Calculated properties

PuNi3-type YIr3 by DFT-r2SCAN => unscreened intraband plasma energy 3.12 eV, minimum unscreened ħω_p over polarizations 2.98 eV, lowest bulk plasmon energy 14.93 eV, plasmonic FOM (−Re ε/Im ε) at 633 nm 0.32, total solar absorptance of an opaque surface 35 %, T_vis of a 10 nm film 16 %
monoclinic La4SiSbTe2 (P2/m) by r2SCAN+rVV10 => G 33.2 GPa, elastic modulus 83.8 GPa, Poisson ratio 0.26, volumetric mass density 5.98 g cm⁻³, bulk modulus under hydrostatic loading 58.7 GPa, AU 1.6
tetragonal rubidium thallium cadmium fluoride (Rb2TlCdF6) (I4/m) by DFT-r2SCAN => density of states at the Fermi energy including spin-orbit interaction 0.25 per eV per atom
tetragonal Ti2TaFe3 intermetallic (P4/mmm) by DFT-r2SCAN => density of states at the Fermi energy including spin-orbit interaction 0.48 per eV per atom, cohesive energy with SOC 5.26 eV per atom
orthorhombic dihydroxyaluminum sodium carbonate (NaAl(CO3)(OH)2) (Imma) by DFT-r2SCAN => energy spacing of the two uppermost valence bands 0.03 eV
RbAgBiBr6 (C2) by r2SCAN+rVV10 => magnitude of the Ag spin magnetic moment with spin-orbit coupling 0.31 μB
Co2AsP (P21/m) by DFT-r2SCAN => density of states at the Fermi energy 0.31 per eV per atom
tetragonal Ba2Zn4In3Ga intermetallic (P-4m2) by DFT-r2SCAN => wavelength at the reflectance minimum 500 nm, reflectivity at the dip wavelength 52 %